First-principles data

r²SCAN predicts that the fcc Cu Σ17(410)[001] STGB with a solute Ru atom (solute on the Cu site 2.7 Å away from the interface plane, boundary area of 0.79 nm² per solute atom) (remark: this method missed its lab check) has an energy change on moving the solute from a substitutional site in bulk Cu to the segregation site of 0.06 eV.